r2SCAN run on Mg3WN4 [Pmn2_1], electron self-trapping finished: trapping energy = 0.37 eV, level below conduction band = 1.06 eV, distortion energy = 0.69 eV
r2SCAN run on Ti4InN [Cmcm], neutral Ti vacancy, site 8f at 0 0.2 0.5, Ti-rich finished: unrelaxed formation energy = 2.06 eV, change of net moment = 0.6 μB
r2SCAN+rVV10 with HSE06 band edges run on alpha-Mg3Bi2 [P-3m1], Co on Mg's site, site 2d at 1/3 2/3 0.37 finished: transition level above valence band (0/-1) = 0.21 eV, transition level below conduction band (0/-1) = 0.03 eV
r2SCAN run on PdHfF6 [R-3], (0001) surface, ending in half a plane of Pd over 3 F, from the bulk band edges finished: electron affinity = 5.70 eV
HSE06 run on Bi2Si3O9 [P6_3/m], oxygen vacancy, site 6h at 0.06 0.81 0.25 (remark: further charges may be stable) finished: transition level above valence band (+2/0) = 2.34 eV, transition level below conduction band (+2/0) = 2.74 eV, transition level above valence band (0/-1) = 4.78 eV, transition level below conduction band (0/-1) = 0.31 eV
r2SCAN run on InZr3N2(10-11) [P6_3/mmc], outermost layer In (out of InZrN), subsurface Zr, ZrN (out of InZrN), Zr, N, InN (out of InZrN) and Zr and, on the other side, outermost layer Zr (out of InZrN), subsurface N, In (out of InZrN), Zr, Zr, ZrN (out of InZrN) and N finished: mean surface energy = 1.66 J/m², mean tensile surface stress averaged over directions = 2.5 N/m
r2SCAN+rVV10 run on Ag2SnTeS2(010) [Imm2], outermost layer Ag, subsurface S finished: calculated gap at face = 0.34 eV
r2SCAN run on Pd5Te(001) [C2/m], outermost layer Te, subsurface Pd and, on the other side, outermost layer Pd, subsurface Pd and Pd finished: mean surface energy = 1.23 J/m², mean tensile surface stress averaged over directions = 2.0 N/m
r2SCAN+rVV10 run on PdSbTe3 [C2/m] finished: formation energy = -0.17 eV per atom
r2SCAN run on EuBi2O4I [P4/mmm], (001) surface, ending in half a plane of I over Bi finished: tensile surface stress averaged over directions = 0.7 N/m
r2SCAN run on zinc-blende GaAs, gallium-on-arsenic antisite adjacent to a substitutional sulfur impurity at the arsenic site finished: lowest energy found relative to the nearest pair (charge -1, 5.67 Å apart) = 0.21 eV
DD-RSH-CAM run on orthorhombic SrHfO3 [Pnma], substitutional lithium impurity at the strontium site finished: transition level above valence band (+1/0) = 1.48 eV, transition level below conduction band (+1/0) = 5.73 eV, transition level above valence band (0/-1) = 1.90 eV, transition level below conduction band (0/-1) = 5.31 eV